{"formula": "tetragonal KNbO3(001) thin film (space group P4mm) with palladium (001) top and bottom electrodes shorted together", "case": "17 cation planes thick, ending in NbO2, fcc Pd strained to fit the film, abrupt single-domain model", "xc": "PBEsol on r2SCAN+rVV10 geometries", "remark": "the same calculation in HSE06 missed its lab check; sensitive to the k-mesh; carriers spilled into the film in r2SCAN+rVV10, so barriers and fields reflect a pinned band edge, not the interface", "electron Schottky barrier height with polarization pointing away from the interface [eV]": -0.11, "electron barrier Φe at the interface with positive bound polarization charge [eV]": -0.45, "p-type Schottky barrier with polarisation pointing away from the interface [eV]": 1.66, "depth of the valence-band maximum below the electrode Fermi level (P toward the interface) [eV]": 2.00}
{"formula": "orthorhombic (Pca2_1) Hf0.5Zr0.5O2(001) ferroelectric capacitor with Ti-terminated TiN(111) electrodes at zero bias", "case": "8 cation planes thick, ordered alloy, rock-salt TiN strained to fit the film, abrupt single-domain model, polarization counted from cubic fluorite, with 1 O added for each outermost cation at its top interface, polarized away from the top interface", "xc": "r2SCAN+rVV10", "remark": "the same calculation in HSE06 missed its lab check; the film became distorted at an interface", "electron Schottky barrier height with polarization pointing away from the interface [eV]": 1.46, "electron barrier Φe at the interface with positive bound polarization charge [eV]": 0.46, "p-type Schottky barrier with polarisation pointing away from the interface [eV]": 3.10, "depth of the valence-band maximum below the electrode Fermi level (P toward the interface) [eV]": 4.10}
{"formula": "tetragonal BaTiO3(001) thin film (space group P4mm) with platinum (001) top and bottom electrodes shorted together", "case": "21 cation planes thick, ending in TiO2, fcc Pt strained to fit the film, abrupt single-domain model", "xc": "PBEsol with a finer k-mesh on r2SCAN+rVV10 geometries", "remark": "the same calculation in HSE06 missed its lab check; carriers spilled into the film in r2SCAN+rVV10, so barriers and fields reflect a pinned band edge, not the interface", "electron Schottky barrier height with polarization pointing away from the interface [eV]": 0.27, "electron barrier Φe at the interface with positive bound polarization charge [eV]": -0.18, "p-type Schottky barrier with polarisation pointing away from the interface [eV]": 1.54, "depth of the valence-band maximum below the electrode Fermi level (P toward the interface) [eV]": 1.99}
{"formula": "short-circuited Co(0001)/wurtzite Al0.75Sc0.25N(0001)/Co(0001) capacitor", "case": "abrupt-interface single-domain model, film of 8 cation layers, zigzag-chain ordering of the minority cation, hcp Co coherently strained to the film", "xc": "LDA on r2SCAN+rVV10 geometries", "remark": "the same calculation in HSE06 missed its lab check; an electrode reconstructed", "electron Schottky barrier height with polarization pointing away from the interface [eV]": 1.65, "electron barrier Φe at the interface with positive bound polarization charge [eV]": 1.90, "p-type Schottky barrier with polarisation pointing away from the interface [eV]": 1.90, "depth of the valence-band maximum below the electrode Fermi level (P toward the interface) [eV]": 1.65}
{"formula": "(0001)-oriented wurtzite Al0.67Sc0.33N between short-circuited nitrogen-terminated ZrN(111) electrodes", "case": "monodomain ordered-alloy ferroelectric (zigzag minority-cation chains) 8 cation layers thick, B1 ZrN constrained to its in-plane lattice, abrupt interfaces", "xc": "RPBE on r2SCAN+rVV10 geometries", "remark": "the same calculation in HSE06 missed its lab check; an electrode reconstructed", "electron Schottky barrier height with polarization pointing away from the interface [eV]": 1.86, "electron barrier Φe at the interface with positive bound polarization charge [eV]": 1.14, "p-type Schottky barrier with polarisation pointing away from the interface [eV]": 0.93, "depth of the valence-band maximum below the electrode Fermi level (P toward the interface) [eV]": 1.64}
{"formula": "wurtzite Al0.67Sc0.33N(0001) thin-film capacitor with its top and bottom Pt(111) electrodes shorted together", "case": "8 cation planes thick, ordered alloy with zigzag chains of the rarer cation, fcc Pt strained to fit the film, abrupt single-domain model, with 1/3 H added for each outermost cation at its top interface, polarized toward the top interface", "xc": "LDA on r2SCAN+rVV10 geometries", "remark": "the same calculation in HSE06 missed its lab check", "electron Schottky barrier height with polarization pointing away from the interface [eV]": 1.53, "electron barrier Φe at the interface with positive bound polarization charge [eV]": 1.76, "p-type Schottky barrier with polarisation pointing away from the interface [eV]": 1.28, "depth of the valence-band maximum below the electrode Fermi level (P toward the interface) [eV]": 1.05}
{"formula": "(0001)-oriented wurtzite Al0.67Sc0.33N between short-circuited nitrogen-terminated HfN(111) electrodes", "case": "monodomain ordered-alloy ferroelectric (zigzag minority-cation chains) 8 cation layers thick, B1 HfN constrained to its in-plane lattice, abrupt interfaces", "xc": "r2SCAN+rVV10", "remark": "the same calculation in HSE06 missed its lab check; an electrode reconstructed", "electron Schottky barrier height with polarization pointing away from the interface [eV]": 1.91, "electron barrier Φe at the interface with positive bound polarization charge [eV]": 1.08, "p-type Schottky barrier with polarisation pointing away from the interface [eV]": 1.22, "depth of the valence-band maximum below the electrode Fermi level (P toward the interface) [eV]": 2.05}
{"formula": "(001)-oriented SrRuO3/P4mm-BaTiO3/SrRuO3 heterostructure with RuO2-terminated electrodes under short-circuit boundary conditions", "case": "21 cation layers, BaO-terminated, cubic perovskite SrRuO3 strained to match the film, abrupt interfaces, single domain", "xc": "LDA on r2SCAN+rVV10 geometries", "remark": "the same calculation in HSE06 missed its lab check; sensitive to spin; a band edge is near the Fermi level in r2SCAN+rVV10, so carriers may spill into the film", "electron Schottky barrier height with polarization pointing away from the interface [eV]": 0.77, "electron barrier Φe at the interface with positive bound polarization charge [eV]": 0.01, "p-type Schottky barrier with polarisation pointing away from the interface [eV]": 0.99, "depth of the valence-band maximum below the electrode Fermi level (P toward the interface) [eV]": 1.75}